DFT results

| Formula | Space group | Method | Result |
|---|---|---|---|
| rhombohedral Ba3NaSbO6 | R-3c | HSE06 | calculated minimum direct band gap 4.83 eV; calculated Eg (with SOC) 4.69 eV; calculated direct gap Eg,dir with spin-orbit coupling included 4.82 eV |
| orthorhombic ordered Cd0.5Zn0.5S | Pmn2_1 | r²SCAN | nearest-neighbour Zn–S distance 2.33 Å; nearest-neighbour Cd–S distance 2.52 Å |